Relaxed structures from a DFT study of these cases:
- an O vacancy with added NH near the interface of nitrided SiO2 on the polar faces of 4H-SiC
- an O vacancy near the interface of nitrided SiO2 on the polar faces of 4H-SiC

They can include metastable forms and reference structures, such as a clean host or a free molecule. Learned potentials proposed many of the starting structures, and made any amorphous part.

A periodic cell (C83H4N14O61Si122, charge +1, net moment 1 μB), relaxed in r2SCAN:
284
Lattice="11.0972 0 0 -0.4268 11.089 0 -0.4669 -0.38 26.8402" pbc="T T T"
C 7.995 0.705 0.546
C 2.035 2.063 0.719
C 3.294 7.291 0.695
C 0.218 7.95 0.686
C 10.138 2.942 0.8
C 6.35 6.519 0.758
N 5.013 1.384 0.928
C 1.223 5.061 0.871
N 8.382 8.79 0.892
N 5.412 9.572 0.871
N 2.456 10.255 0.947
N 10.551 10.975 0.904
N 7.103 3.613 0.977
N 4.2 4.289 0.98
N 9.259 5.828 1.011
Si 9.737 1.14 1.31
Si 6.689 1.908 1.35
Si 5.034 7.857 1.278
Si 2.001 8.555 1.33
Si 10.054 9.292 1.295
Si 7.111 10.013 1.253
Si 1.584 0.33 1.363
Si 3.764 2.594 1.364
Si 0.772 3.335 1.429
Si 8.786 4.14 1.431
Si 5.849 4.782 1.439
Si 2.951 5.519 1.429
Si 8.058 7.08 1.405
Si 4.145 10.764 1.361
Si -0.15 6.253 1.467
C 9.69 1.14 3.219
C 6.715 1.864 3.247
C 4.998 7.778 3.199
C 1.997 8.504 3.233
C 10.132 9.245 3.216
C 7.135 10.035 3.187
C 1.583 0.386 3.257
C 3.716 2.598 3.265
C 0.751 3.34 3.301
C 8.839 4.093 3.304
C 5.861 4.834 3.31
C 2.886 5.569 3.301
C -0.113 6.292 3.323
C 7.988 7.061 3.283
C 4.146 10.741 3.252
Si 8.843 10.495 3.845
Si 6.281 0.147 3.873
Si 3.291 0.878 3.893
Si 0.305 1.612 3.89
Si 8.413 2.359 3.889
Si 5.427 3.095 3.9
Si 2.458 3.835 3.918
Si 10.554 4.566 3.926
Si 7.564 5.332 3.922
Si 4.586 6.069 3.906
Si 1.597 6.793 3.909
Si 9.698 7.543 3.906
Si 6.705 8.303 3.853
Si 3.715 9.013 3.859
Si 0.728 9.748 3.875
C 6.277 0.146 5.778
C 3.292 0.884 5.794
C 0.304 1.619 5.79
C 8.415 2.359 5.788
C 5.426 3.101 5.796
C 2.448 3.843 5.811
C 10.555 4.575 5.814
C 7.563 5.328 5.809
C 4.578 6.071 5.8
C 1.592 6.802 5.807
C 9.697 7.542 5.799
C 6.698 8.289 5.764
C 3.715 9.014 5.771
C 0.733 9.753 5.781
C 8.841 10.492 5.759
Si 1.588 0.389 6.408
Si 9.694 1.124 6.399
Si 6.705 1.868 6.404
Si 3.721 2.607 6.424
Si 0.74 3.343 6.419
Si 8.841 4.087 6.411
Si 5.852 4.832 6.413
Si 2.872 5.572 6.424
Si -0.118 6.309 6.416
Si 7.982 7.058 6.405
Si 4.997 7.794 6.406
Si 2.013 8.528 6.415
Si 10.121 9.268 6.401
Si 7.13 10.006 6.391
Si 4.143 10.739 6.405
C 1.59 0.395 8.307
C 9.695 1.126 8.294
C 6.701 1.875 8.293
C 3.717 2.612 8.324
C 0.739 3.348 8.315
C 8.839 4.092 8.299
C 5.847 4.833 8.305
C 2.866 5.571 8.321
C -0.12 6.311 8.31
C 7.98 7.058 8.302
C 4.992 7.79 8.302
C 2.01 8.533 8.319
C 10.122 9.271 8.296
C 7.125 10.004 8.287
C 4.139 10.741 8.31
Si -0.109 -0.099 8.926
Si 7.977 0.639 8.908
Si 4.998 1.377 8.935
Si 2.012 2.111 8.95
Si 10.122 2.856 8.905
Si 7.127 3.601 8.914
Si 4.146 4.34 8.947
Si 1.16 5.078 8.937
Si 9.265 5.823 8.914
Si 6.27 6.561 8.928
Si 3.288 7.298 8.945
Si 0.299 8.04 8.93
Si 8.412 8.786 8.92
Si 5.417 9.508 8.932
Si 2.432 10.257 8.958
C -0.101 -0.094 10.823
C 7.97 0.642 10.792
C 4.998 1.379 10.834
C 10.123 2.857 10.795
C 7.126 3.609 10.811
C 9.266 5.827 10.817
C 6.27 6.563 10.828
C 0.29 8.046 10.84
C 8.412 8.796 10.818
C 5.405 9.5 10.836
C 2.013 2.113 10.874
C 4.149 4.345 10.855
C 1.155 5.082 10.85
C 3.278 7.296 10.85
C 2.422 10.259 10.883
Si 9.689 1.119 11.379
Si 6.709 1.885 11.431
Si 0.726 3.346 11.429
Si 8.839 4.087 11.376
Si -0.127 6.327 11.432
Si 7.978 7.073 11.418
Si 7.108 10.013 11.429
Si 1.575 0.401 11.546
Si 3.731 2.615 11.47
Si 5.862 4.844 11.463
Si 2.867 5.573 11.482
Si 4.984 7.773 11.482
Si 1.991 8.521 11.482
Si 10.117 9.293 11.454
Si 4.144 10.746 11.469
C 9.671 1.108 13.206
C 6.716 1.908 13.317
C 8.846 4.085 13.295
C 7.983 7.083 13.286
C 7.09 10.014 13.313
C 3.753 2.615 13.355
C 0.71 3.349 13.376
C 5.898 4.857 13.378
C 2.866 5.562 13.39
C -0.139 6.345 13.403
C 4.968 7.752 13.409
C 1.971 8.503 13.369
C 10.113 9.321 13.361
C 4.142 10.742 13.367
C 1.565 0.424 13.564
Si 10.539 4.604 13.657
Si 6.279 0.185 13.95
Si 8.451 2.337 13.892
Si 7.623 5.368 13.902
Si 9.641 7.632 13.944
Si 3.688 9.012 13.933
Si 8.779 10.518 13.901
Si 3.343 0.912 14.043
Si 0.144 1.65 14.045
Si 5.469 3.148 13.993
Si 2.45 3.82 13.954
Si 6.685 8.289 13.964
Si 4.575 6.007 14.055
Si 1.595 6.76 14.068
Si 0.711 9.736 14.087
H 6.71 8.279 15.444
O 7.97 5.429 15.506
N 8.837 2.102 15.573
O 3.484 8.975 15.556
O 8.583 10.585 15.552
N 6.406 0.476 15.682
O 3.717 1.004 15.652
N 5.447 3.137 15.747
O 4.575 5.702 15.69
N 9.503 7.749 15.655
C 10.346 2.055 15.76
N 1.665 6.795 15.836
N 0.721 9.407 15.828
H 10.68 3.037 16.105
Si 8.052 0.691 16.202
Si 5.146 1.502 16.308
Si 2.138 8.444 16.292
Si 9.04 6.262 16.391
O 10.452 5.375 16.526
H 10.608 1.361 16.561
Si 5.036 4.515 16.734
Si -0.636 8.744 16.706
Si 0.653 6.218 17.144
O 6.153 5.184 17.704
O 0.006 7.61 17.692
O 8.016 0.747 17.784
O 3.946 3.926 17.823
O 8.347 6.632 17.768
O 2.576 8.406 17.815
O 5 1.546 17.92
O 9.766 9.639 17.859
Si 6.955 6.318 18.527
O 1.164 5.612 18.578
O 6.103 7.689 18.659
O 0.361 0.569 18.802
Si 4.044 2.588 18.759
O 2.577 1.939 18.949
Si 10.061 10.423 19.245
Si 7.687 0.348 19.307
Si 2.521 8.81 19.366
O 6.079 10.32 19.358
O 2.168 10.386 19.425
Si 1.788 0.695 19.577
Si 5.611 8.8 19.738
O 9.074 -0.254 19.845
O 7.467 5.774 19.948
O 4.018 8.679 19.941
Si 0.71 6.335 20.017
O 7.465 1.723 20.121
O 10.171 6.187 20.116
O 1.471 7.789 20.071
O 4.651 2.823 20.225
O -0.314 9.76 20.569
Si 8.838 5.497 20.771
O 8.969 3.872 20.884
O 6.272 8.403 21.149
O 1.439 0.843 21.164
Si 7.955 2.686 21.346
O 1.222 5.621 21.384
Si 5.155 2.61 21.747
Si 0.245 10.648 21.837
O 6.583 3.363 21.902
O 5.453 1.059 22.138
O 8.595 6.136 22.224
O 7.606 10.403 22.173
O 8.68 1.807 22.5
Si 6.618 9.179 22.511
O 10.548 0.007 22.768
O 4.017 3.112 22.762
O 1.301 9.892 22.804
Si 8.995 0.299 23.007
Si 1.318 5.766 22.992
O 5.307 9.788 23.225
O 2.363 6.915 23.438
Si 5.297 0.222 23.518
O 1.859 4.361 23.547
Si 7.746 6.595 23.501
O 7.341 8.146 23.476
O 6.419 5.683 23.671
O -0.076 6.112 23.726
O 3.741 0.224 23.873
Si 3.209 3.65 24.045
Si 2.064 10.351 24.168
O 8.654 -0.003 24.579
O 4.606 7.304 24.69
O 6.167 0.845 24.757
O 4.22 4.667 24.794
Si 5.316 5.85 24.832
O 8.658 6.522 24.813
Si 3.01 7.514 24.787
O 2.599 9.051 24.94
O 1.525 0.123 25.13
O 2.666 2.524 25.073
Si 10.15 6.043 25.091
O -0.042 2.147 25.208
O 8.284 2.36 25.344
Si 7.621 0.855 25.505
O 10.004 4.462 25.464
Si 1.437 1.646 25.68
Si 9.748 2.905 25.817
O 2.541 6.694 26.119
O -0.271 7.141 26.118
O 6.149 5.863 26.212
H 0.802 4.685 26.621

A periodic cell (C83H4N14O61Si122, charge +2), relaxed in r2SCAN:
284
Lattice="11.0972 0 0 -0.4268 11.089 0 -0.4669 -0.38 26.8402" pbc="T T T"
C 7.982 0.709 0.541
C 2.021 2.066 0.711
C 6.332 6.519 0.746
C 3.276 7.284 0.672
C 0.213 7.944 0.666
C 10.124 2.946 0.791
N 5 1.387 0.923
C 1.209 5.061 0.863
N 8.374 8.795 0.889
N 5.401 9.579 0.865
N 2.446 10.262 0.943
N 10.539 10.979 0.9
N 7.089 3.617 0.97
N 4.185 4.29 0.974
N 9.243 5.833 1.006
Si 7.1 10.023 1.241
Si 9.72 1.147 1.298
Si 6.677 1.911 1.34
Si 5.024 7.871 1.27
Si 1.991 8.573 1.324
Si 10.042 9.303 1.285
Si 1.572 0.339 1.353
Si 3.749 2.594 1.354
Si 0.757 3.335 1.418
Si 8.771 4.141 1.42
Si 5.833 4.781 1.43
Si 2.936 5.513 1.422
Si 8.046 7.086 1.398
Si 4.136 10.773 1.353
Si -0.164 6.249 1.458
C 9.681 1.142 3.21
C 6.705 1.866 3.239
C 4.986 7.779 3.187
C 1.991 8.502 3.22
C 10.125 9.244 3.208
C 7.125 10.037 3.179
C 4.137 10.744 3.247
C 1.574 0.387 3.251
C 3.706 2.599 3.258
C 0.74 3.341 3.292
C 8.827 4.096 3.294
C 5.849 4.835 3.301
C 2.875 5.57 3.293
C -0.125 6.295 3.314
C 7.973 7.065 3.277
Si 8.83 10.501 3.837
Si 6.271 0.152 3.87
Si 3.281 0.882 3.89
Si 0.293 1.616 3.882
Si 8.4 2.364 3.882
Si 5.417 3.097 3.895
Si 2.446 3.836 3.911
Si 10.541 4.568 3.917
Si 7.55 5.335 3.915
Si 4.574 6.071 3.899
Si 1.585 6.793 3.902
Si 9.685 7.546 3.9
Si 6.694 8.31 3.851
Si 3.707 9.02 3.858
Si 0.717 9.755 3.87
C 6.271 0.146 5.773
C 3.285 0.883 5.791
C 0.297 1.617 5.781
C 8.407 2.359 5.78
C 5.423 3.1 5.79
C 2.442 3.843 5.801
C 10.545 4.577 5.803
C 7.553 5.33 5.8
C 4.571 6.072 5.79
C 1.583 6.8 5.795
C 9.685 7.545 5.792
C 6.687 8.292 5.763
C 3.707 9.013 5.765
C 0.726 9.748 5.776
C 8.832 10.491 5.75
Si 1.579 0.386 6.404
Si 9.686 1.123 6.391
Si 6.701 1.865 6.405
Si 3.719 2.607 6.417
Si 0.734 3.345 6.41
Si 8.831 4.09 6.402
Si 5.844 4.832 6.41
Si 2.869 5.571 6.415
Si -0.127 6.31 6.407
Si 7.971 7.058 6.404
Si 4.988 7.791 6.409
Si 2.007 8.521 6.415
Si 10.113 9.269 6.401
Si 7.123 10.007 6.396
Si 4.139 10.735 6.405
C 1.582 0.387 8.301
C 9.688 1.123 8.281
C 6.7 1.869 8.296
C 3.717 2.612 8.308
C 0.73 3.35 8.301
C 8.825 4.095 8.284
C 5.836 4.833 8.299
C 2.865 5.571 8.303
C -0.131 6.319 8.293
C 7.97 7.061 8.297
C 4.984 7.788 8.304
C 2.006 8.524 8.315
C 10.114 9.277 8.3
C 7.123 10.009 8.295
C 4.137 10.735 8.303
Si -0.122 -0.09 8.935
Si 7.984 0.642 8.929
Si 4.992 1.371 8.931
Si 2.015 2.107 8.928
Si 10.103 2.854 8.883
Si 7.114 3.601 8.91
Si 4.137 4.338 8.947
Si 1.159 5.093 8.91
Si 9.258 5.825 8.906
Si 6.263 6.556 8.932
Si 0.292 8.043 8.932
Si 8.406 8.785 8.928
Si 5.418 9.502 8.94
Si 3.283 7.286 8.957
Si 2.432 10.246 8.951
C -0.11 -0.08 10.85
C 7.994 0.65 10.835
C 4.987 1.369 10.823
C 2.011 2.107 10.829
C 10.095 2.861 10.757
C 7.107 3.606 10.8
C 1.151 5.105 10.798
C 9.257 5.83 10.804
C 6.264 6.556 10.829
C 0.281 8.056 10.838
C 8.411 8.797 10.822
C 5.417 9.491 10.841
C 4.136 4.337 10.856
C 3.273 7.273 10.871
C 2.429 10.24 10.859
Si 0.707 3.365 11.309
Si 6.692 1.882 11.43
Si 8.814 4.091 11.357
Si -0.133 6.334 11.42
Si 7.971 7.073 11.422
Si 1.595 0.39 11.518
Si 9.706 1.164 11.455
Si 3.718 2.608 11.469
Si 5.846 4.838 11.469
Si 2.845 5.543 11.516
Si 4.981 7.762 11.498
Si 1.988 8.51 11.487
Si 10.107 9.302 11.474
Si 7.119 10.014 11.457
Si 4.147 10.732 11.461
C 0.671 3.399 13.138
C 6.69 1.892 13.291
C 8.815 4.098 13.265
C 7.975 7.086 13.285
C 7.12 10.022 13.342
C 4.162 10.706 13.345
C 9.774 1.171 13.38
C 3.72 2.595 13.355
C 5.88 4.843 13.383
C -0.153 6.348 13.394
C 4.964 7.728 13.421
C 1.97 8.481 13.367
C 10.109 9.335 13.377
C 1.625 0.388 13.467
C 2.825 5.483 13.467
Si 10.516 4.601 13.575
Si 8.399 2.394 13.942
Si 7.604 5.375 13.902
Si 3.686 8.989 13.936
Si 6.278 0.17 13.959
Si 3.372 0.869 14.006
Si 0.429 1.76 14.017
Si 5.441 3.132 13.993
Si 2.309 3.684 14
Si 9.632 7.638 13.951
Si 6.684 8.287 13.98
Si 8.804 10.558 13.973
Si 4.548 5.974 14.08
Si 1.579 6.74 14.087
Si 0.719 9.732 14.076
C 1.339 2.741 15.455
O 7.959 5.437 15.499
H 6.709 8.27 15.459
O 3.7 0.942 15.622
N 8.539 2.232 15.604
O 3.476 8.963 15.554
O 8.594 10.7 15.607
N 6.347 0.408 15.692
N 5.414 3.099 15.749
O 4.568 5.671 15.711
N 9.49 7.76 15.659
N 1.648 6.8 15.848
N 0.717 9.418 15.818
H 0.591 3.429 15.872
Si 7.979 0.751 16.23
Si 5.107 1.449 16.308
H 1.834 2.234 16.277
Si 2.127 8.45 16.301
Si 9.024 6.267 16.398
O 10.431 5.39 16.544
Si 10.454 8.758 16.709
Si 5.039 4.489 16.753
Si 0.632 6.227 17.157
O 6.159 5.158 17.715
O 0 7.629 17.697
O 7.913 0.784 17.809
O 3.938 3.907 17.828
O 8.32 6.647 17.765
O 2.563 8.432 17.823
O 4.947 1.51 17.916
O 9.746 9.646 17.855
Si 6.941 6.311 18.537
O 1.155 5.62 18.582
O 6.072 7.671 18.676
O 0.352 0.571 18.799
Si 4.028 2.572 18.771
O 2.555 1.948 18.973
Si 10.04 10.437 19.236
Si 7.648 0.353 19.331
Si 2.504 8.818 19.381
O 6.057 10.307 19.393
O 2.157 10.394 19.454
Si 1.765 0.698 19.592
O 9.054 -0.234 19.832
Si 5.588 8.785 19.756
O 7.461 5.771 19.955
Si 0.699 6.337 20.021
O 3.995 8.668 19.961
O 10.162 6.184 20.123
O 1.451 7.794 20.079
O 7.431 1.719 20.162
O 4.656 2.814 20.225
O -0.344 9.764 20.564
Si 8.83 5.496 20.779
O 8.956 3.872 20.908
O 1.407 0.846 21.178
O 6.25 8.384 21.169
Si 7.941 2.688 21.369
O 1.219 5.615 21.381
Si 5.146 2.607 21.752
Si 0.219 10.64 21.836
O 6.569 3.364 21.933
O 5.43 1.056 22.147
O 8.591 6.146 22.231
O 7.581 10.408 22.17
O 8.673 1.808 22.52
Si 6.6 9.18 22.516
O 10.528 -0.013 22.782
O 3.999 3.115 22.757
O 1.28 9.884 22.803
Si 8.978 0.294 23.007
Si 1.313 5.763 22.984
O 5.29 9.785 23.24
O 2.365 6.91 23.431
Si 5.276 0.219 23.523
Si 7.74 6.611 23.5
O 7.334 8.161 23.491
O 1.843 4.364 23.562
O 6.412 5.697 23.672
O -0.077 6.124 23.724
O 3.721 0.216 23.885
Si 3.199 3.651 24.041
Si 2.038 10.347 24.163
O 8.633 -0.006 24.582
O 4.593 7.307 24.719
O 6.143 0.849 24.765
O 4.209 4.67 24.795
Si 5.306 5.85 24.825
O 8.651 6.534 24.819
Si 2.997 7.519 24.775
O 2.565 9.045 24.948
O 1.504 0.12 25.133
O 2.659 2.525 25.076
Si 10.141 6.045 25.075
O -0.053 2.153 25.203
O 8.267 2.366 25.343
Si 7.602 0.86 25.493
O 9.994 4.469 25.463
Si 1.425 1.648 25.667
Si 9.734 2.908 25.803
O 2.523 6.69 26.118
O -0.272 7.154 26.111
O 6.14 5.864 26.212
H 0.788 4.682 26.612

A periodic cell (C83H4N14O61Si122, charge +2), relaxed in r2SCAN:
284
Lattice="11.0972 0 0 -0.4268 11.089 0 -0.4669 -0.38 26.8402" pbc="T T T"
C 7.995 0.703 0.548
C 2.036 2.061 0.716
C 3.296 7.29 0.693
C 0.219 7.95 0.685
C 10.139 2.941 0.798
C 6.353 6.517 0.755
N 5.016 1.382 0.928
C 1.226 5.06 0.869
N 8.385 8.789 0.891
N 5.416 9.57 0.869
N 2.459 10.254 0.946
N 10.553 10.974 0.903
N 7.106 3.611 0.977
N 4.204 4.287 0.979
N 9.261 5.826 1.012
Si 7.114 10.011 1.248
Si 9.739 1.139 1.305
Si 6.692 1.906 1.347
Si 5.038 7.855 1.271
Si 2.004 8.554 1.325
Si 10.057 9.291 1.29
Si 1.586 0.328 1.357
Si 3.766 2.592 1.357
Si 0.774 3.333 1.423
Si 8.789 4.138 1.427
Si 5.853 4.78 1.434
Si 2.955 5.518 1.423
Si 8.06 7.079 1.399
Si 4.149 10.762 1.355
Si -0.147 6.252 1.462
C 9.695 1.139 3.218
C 6.72 1.862 3.247
C 5.004 7.776 3.197
C 2.002 8.501 3.231
C 10.136 9.243 3.215
C 7.14 10.033 3.187
C 4.152 10.739 3.25
C 1.587 0.384 3.255
C 3.721 2.596 3.263
C 0.755 3.338 3.299
C 8.843 4.091 3.303
C 5.866 4.832 3.308
C 2.892 5.567 3.299
C -0.109 6.29 3.321
C 7.992 7.06 3.283
Si 6.709 8.302 3.849
Si 8.848 10.493 3.839
Si 6.287 0.144 3.867
Si 3.296 0.875 3.885
Si 0.31 1.609 3.882
Si 8.418 2.357 3.883
Si 5.434 3.093 3.894
Si 2.463 3.833 3.91
Si 10.558 4.565 3.919
Si 7.569 5.331 3.916
Si 4.591 6.067 3.898
Si 1.601 6.79 3.901
Si 9.702 7.542 3.9
Si 3.721 9.01 3.851
Si 0.733 9.745 3.867
C 6.286 0.143 5.777
C 3.3 0.88 5.791
C 0.311 1.615 5.788
C 8.422 2.357 5.788
C 5.437 3.097 5.795
C 2.455 3.84 5.807
C 10.56 4.574 5.812
C 7.57 5.327 5.809
C 4.585 6.068 5.798
C 1.598 6.797 5.801
C 9.702 7.541 5.799
C 6.705 8.289 5.767
C 3.722 9.01 5.768
C 0.739 9.748 5.779
C 8.847 10.491 5.759
Si 1.594 0.383 6.396
Si 9.7 1.122 6.391
Si 6.715 1.864 6.398
Si 3.731 2.604 6.409
Si 0.746 3.341 6.406
Si 8.847 4.085 6.403
Si 5.859 4.83 6.404
Si 2.88 5.569 6.411
Si -0.112 6.308 6.405
Si 7.988 7.057 6.399
Si 5.004 7.791 6.4
Si 2.021 8.521 6.402
Si 10.128 9.267 6.394
Si 7.138 10.006 6.389
Si 4.153 10.734 6.393
C 1.598 0.385 8.301
C 9.704 1.125 8.294
C 6.715 1.869 8.298
C 3.732 2.608 8.312
C 0.747 3.345 8.312
C 8.845 4.091 8.301
C 5.854 4.831 8.303
C 2.876 5.567 8.314
C -0.114 6.312 8.307
C 7.988 7.058 8.303
C 5.001 7.786 8.304
C 2.019 8.522 8.313
C 10.129 9.272 8.3
C 7.138 10.006 8.296
C 4.153 10.734 8.3
Si -0.107 -0.097 8.921
Si 7.995 0.639 8.918
Si 5.01 1.369 8.918
Si 2.029 2.103 8.916
Si 10.126 2.852 8.893
Si 7.131 3.599 8.906
Si 4.155 4.337 8.934
Si 1.169 5.082 8.914
Si 9.271 5.824 8.905
Si 6.279 6.558 8.923
Si 3.298 7.29 8.939
Si 0.306 8.041 8.92
Si 8.421 8.785 8.919
Si 5.431 9.504 8.928
Si 2.449 10.244 8.932
C -0.099 -0.084 10.836
C 7.999 0.647 10.829
C 5.012 1.367 10.819
C 2.035 2.098 10.838
C 10.129 2.86 10.798
C 7.126 3.605 10.809
C 1.164 5.083 10.838
C 9.271 5.829 10.816
C 6.279 6.558 10.831
C 0.296 8.053 10.84
C 8.422 8.797 10.824
C 5.426 9.493 10.839
C 2.448 10.234 10.85
C 4.155 4.339 10.852
C 3.288 7.28 10.86
Si 0.751 3.333 11.334
Si 9.711 1.139 11.426
Si 6.711 1.88 11.431
Si 3.751 2.603 11.433
Si 8.831 4.091 11.358
Si -0.121 6.336 11.412
Si 7.983 7.077 11.418
Si 7.125 10.011 11.444
Si 1.611 0.369 11.474
Si 5.867 4.843 11.462
Si 2.872 5.56 11.48
Si 4.996 7.767 11.484
Si 2.004 8.509 11.473
Si 10.118 9.3 11.46
Si 4.16 10.732 11.451
C 9.721 1.171 13.342
C 6.716 1.902 13.304
C 3.755 2.596 13.325
C 0.668 3.422 13.256
C 8.812 4.106 13.286
C 7.982 7.096 13.291
C 7.111 10.027 13.336
C 4.158 10.725 13.347
C 1.633 0.371 13.44
C 5.891 4.856 13.388
C 2.85 5.532 13.437
C -0.143 6.377 13.404
C 4.972 7.744 13.416
C 1.982 8.487 13.362
C 10.109 9.349 13.376
Si 10.482 4.663 13.576
Si 0.351 1.617 13.886
Si 8.425 2.393 13.938
Si 2.457 3.771 13.873
Si 7.607 5.394 13.909
Si 3.695 9.004 13.933
Si 6.274 0.181 13.958
Si 3.366 0.883 14.002
Si 5.472 3.14 13.995
Si 9.632 7.659 13.953
Si 6.688 8.298 13.977
Si 8.786 10.554 13.954
Si 4.577 6.003 14.077
Si 1.587 6.763 14.09
Si 0.725 9.716 14.066
C 1.074 3.015 14.89
O 7.983 5.436 15.511
H 6.712 8.28 15.457
O 3.655 0.991 15.618
N 8.524 2.284 15.649
H 0.468 3.561 15.618
O 3.489 8.971 15.553
O 8.558 10.752 15.579
N 6.326 0.431 15.694
N 5.395 3.119 15.748
O 4.558 5.691 15.706
N 9.494 7.789 15.66
N 1.654 6.806 15.849
N 0.734 9.425 15.808
Si 7.95 0.763 16.248
H 8.192 3.085 16.175
Si 5.075 1.473 16.306
Si 2.144 8.458 16.303
Si 9.026 6.309 16.41
O 10.427 5.414 16.563
Si -0.627 8.783 16.707
Si 5.024 4.506 16.754
Si 0.638 6.25 17.172
O 6.169 5.166 17.694
O 0.002 7.652 17.697
O 7.894 0.834 17.82
O 3.929 3.933 17.835
O 8.296 6.695 17.759
O 2.573 8.426 17.825
O 9.769 9.692 17.832
O 4.922 1.531 17.912
Si 6.925 6.328 18.54
O 1.159 5.639 18.589
O 6.034 7.671 18.683
O 0.323 0.622 18.82
Si 4.013 2.594 18.78
O 2.539 1.978 18.98
Si 10.037 10.461 19.238
Si 7.631 0.36 19.341
Si 2.489 8.838 19.381
O 6.037 10.319 19.369
O 2.127 10.412 19.405
Si 1.751 0.724 19.594
O 9.03 -0.26 19.809
Si 5.57 8.801 19.763
O 7.463 5.77 19.939
Si 0.696 6.349 20.038
O 3.976 8.703 19.974
O 10.158 6.186 20.111
O 1.437 7.813 20.074
O 7.434 1.724 20.172
O 4.661 2.822 20.224
O -0.344 9.786 20.559
Si 8.828 5.5 20.78
O 8.952 3.875 20.9
O 1.422 0.851 21.184
O 6.25 8.405 21.163
Si 7.939 2.696 21.383
O 1.217 5.633 21.392
Si 5.144 2.616 21.759
Si 0.225 10.65 21.844
O 6.567 3.377 21.931
O 5.442 1.067 22.151
O 8.585 6.154 22.222
O 7.588 10.418 22.162
O 8.674 1.817 22.526
Si 6.609 9.19 22.519
O 10.528 0.001 22.776
O 3.989 3.119 22.751
O 1.283 9.886 22.801
Si 8.978 0.3 23.016
Si 1.311 5.772 23.003
O 5.3 9.794 23.238
O 2.365 6.915 23.44
Si 5.284 0.227 23.53
Si 7.741 6.611 23.505
O 7.348 8.165 23.479
O 1.842 4.364 23.559
O 6.41 5.702 23.665
O -0.086 6.123 23.726
O 3.724 0.222 23.871
Si 3.197 3.655 24.045
Si 2.049 10.347 24.165
O 8.632 -0.013 24.582
O 4.604 7.311 24.705
O 6.151 0.853 24.77
O 4.215 4.671 24.786
Si 5.311 5.854 24.83
O 8.649 6.524 24.817
Si 3.006 7.516 24.79
O 2.586 9.05 24.941
O 1.513 0.121 25.128
O 2.664 2.525 25.074
Si 10.142 6.045 25.091
O -0.045 2.149 25.206
O 8.28 2.357 25.348
Si 7.609 0.856 25.508
O 9.999 4.464 25.463
Si 1.434 1.646 25.675
Si 9.745 2.905 25.813
O 2.535 6.692 26.12
O -0.273 7.141 26.119
O 6.148 5.854 26.21
H 0.803 4.684 26.618
